crystal & symmetry & method & result \\
\hline
BiWN3 & R3c & r2SCAN meta-GGA & V/N 13.2 Å³/atom \\
RaBaS2 & R-3m & r2SCAN meta-GGA & magnetic moment 0.00 μ_B/atom \\
CaMgSi & F-43m & r2SCAN+rVV10 & static dielectric constant 15.1 \\
CdZn(SeCN)4 & P1 & HSE06 hybrid DFT & calculated bandgap energy 4.26 eV \\